Simulation summary

| crystal | symmetry | case | theory | remark | result |
|---|---|---|---|---|---|
| baddeleyite (ZrO2) | - | pair made of a Nb-on-Zr substitution and an Y-on-Zr substitution, charge 0 | r2SCAN meta-GGA | such values missed their lab check, which had only other elements | initial-state ΔBE(Zr 3d) vs. defect-free crystal (single atom at r = 2.8 Å from defect center) 0.06 eV |
| alpha-MoTe2 | - | K-on-Mo substitution | G0W0 from r2SCAN + r2SCAN+rVV10 relaxation energies | a charge may not be stable; not converged with the cell's size; not checked against measurements | E(+/0) - E_VBM 0.01 eV |
| InAs(110) (bare) | - | band of the C-H stretch of CH3 bonded to N (the lower in wavenumber of 2 such; one mode per cell) at the reacting site after the step SiMe3(NMe2) → SiMe3* + NMe2*, 1.6 nm² cell | rev-vdW-DF2 | the product may have lower forms | harm. freq. 2810 cm⁻¹ |
| acid hydrolysis of the W–N bond by aqueous H3O⁺ in the WO2(OH)-NHWO2OH cluster model of an oxidized tungsten nitride surface | - | 3 further explicit waters, etchant at 1 mol/L, hydrolysis | PBE0-D3(BJ)/SMD//B3LYP-D4 | this method missed its lab check; the change with temperature is unreliable; the metal has fewer neighbors than in many solids, so may react far more easily than its film; the metal may hold too few waters; ωB97M-V's barriers on metals are below measured ones; forms with a further bridge, which can be much lower, were left out | per-bond log10 TST rate (rate in s⁻¹) for 1 M etchant at T = 80 °C 7.2; per-bond log10 TST rate (rate in s⁻¹) for 1 M etchant at T = 160 °C 7.4 |
| adsorbate-free Al(111) | - | band of the rock of CH3 bonded to N (mixed with the antisymmetric deformation of CH3 bonded to N; the highest in wavenumber of 3 such; 4 modes per cell) at the reacting site after the step Hf(NMe2)4 → Hf(NMe2)3* + NMe2*, 1.1 nm² cell | rev-vdW-DF2 | such values missed their lab check in r2SCAN+rVV10; the product may have lower forms | intensity-weighted band center in the harmonic approximation 1228 cm⁻¹ |
| AlN(10-10):F,H (F on each top Al, H on each top N) | - | recoil ejection of AlF from the surface, kick along the outward normal to the group AlF as a whole, which has 3 Al-N bonds to the surface and whose Al lies 1.56 Å below the highest atom, 0.93 nm² cell at 0 K | PBEsol on r2SCAN geometries | not checked against measurements | frozen-geometry removal energy E_rem of neutral AlF 9.11 eV |
| H at an interstitial site in amorphous In-Sn-Zn oxide (In:Sn:Zn = 3:1:2 at. ratio) | - | mean over sites | HISS + transition-state theory with r2SCAN prefactors | a learned potential made the glass; not checked against measurements; in r2SCAN it would probably ionise first at some sites; a larger cell would probably lower r2SCAN's barrier at some sites | lg(k/s⁻¹) for the lowest-barrier H jump from metal to metal at 100 °C in charge state -1 1.2; lg(k/s⁻¹) for the lowest-barrier H jump from metal to metal at 250 °C in charge state -1 4.6 |
| monoclinic HfO2 | P21/c | S on O's site next to Y on Hf's site, in its lowest form at each charge | r2SCAN meta-GGA | not checked against measurements | Ω_rel for q = +1 with EF at the valence-band maximum 17.8 Å³; relaxation volume for q = +1, EF at the CBM 18.7 Å³; gradient of formation energy against tensile biaxial strain, (001) plane, charge +1, p-type limit (EF at VBM) -299 meV/%; first derivative of the defect formation energy with respect to tensile strain, [100] uniaxial stress, q = +1, Fermi level pinned at the top of the valence band -174 meV/% |
| O vacancy with added F near the interface of SiO2 on the (001) surface of Si (model 3) | - | 0.4 Å into the amorphous SiO2 from interface 1 | r2SCAN meta-GGA | one site in one model; the passivant doesn't stay bonded at the defect; its rebonding leaves an atom further out short of a bond; its depth differs with its charge; not checked against measurements | passivation energy relative to F2 molecules (negative if exothermic) with the Fermi level at Si midgap -3.90 eV; reaction energy for passivation by HF with release of 1/2 H2 (EF at Si mid-gap, negative = exothermic) -1.08 eV |
| GeH2Cl2 + BH3 → GeH3Cl + BH2Cl TS (ligand exchange, gas phase) | - | singlet path | ωB97X-D3(BJ) | - | unsigned imaginary frequency νi 200 cm⁻¹; additional inter-reactant Ge–B bond distance 2.59 angstrom; Mayer bond index of the additional Ge–B bond joining the two reactants 0.16; Hirshfeld fragment charge (first reactant) 0.19 e |
| O at the Σ19 (116)[1-10] symmetric tilt grain boundary in bcc W | - | interstitial, 1.62 solute atoms per nm² | PBEsol + Landauer transport | the same calculation in r2SCAN missed its lab check on pure metals' clean boundaries; the functionals differ widely on the added resistance; may not be converged | increase in resistance-area product over the clean boundary 0 fΩ m²; specific resistance 1.19 fΩ m²; R̄ 53.3 %; area-normalised Landauer conductance, G/A 0.4484 ×10¹⁵ S/m² |
| 4H-SiC | - | Ag-on-Si substitution, 4H polytype, hexagonal (h) Si site, charge -1, 2 unpaired electrons | HSE06 hybrid DFT | rough, as its electronic state depends on the k-points | nearest-neighbor Ag–C distance 2.12 angstrom; Ag–C distance (2nd to 4th nearest C atoms) 2.13 angstrom |
| boundary diffusion of Ar in fcc Rh along the Σ11 (113)[1-10] symmetric tilt boundary | - | - | r2SCAN meta-GGA | this method missed its lab check | Ar_Rh–V_Rh pair migration barrier along [1-10] 2.48 eV; Ar_Rh–V_Rh pair migration barrier along [33-2] 2.97 eV |
| bare Ir(111) | - | C atom (bonded to 3 H and C; one of 4 alike) of intact adsorbed Zr(NEtMe)4, coverage 0.63 per nm² | r2SCAN ΔSCF on r2SCAN+rVV10 geometries | its lab check passed, but had no case like this; a charge-transfer final state, so the main line may lie higher | C 1s binding energy (referenced to the Fermi level, calibrated to one measured line) 284.58 eV |
| reaction Si3H8* → SiH3SiH2SiH2* + H* on Si-terminated CoSi2(111) precovered with 2.7 Me-amd per nm² | - | 1.49 nm² cell, Me-amd: N,N'-dimethylacetamidinate | optB88-vdW//rev-vdW-DF2 | not checked against measurements; the layer rearranges into a lower form than its reference; the layer has a lower arrangement that the search missed | ΔrE for separately adsorbed species -0.77 eV |
| added Mg atom in a-HfO2 | - | Fermi level at mid-gap | PBEsol on r2SCAN geometries | not checked against measurements; a learned potential made the glass | q of the most stable charge state 2 e |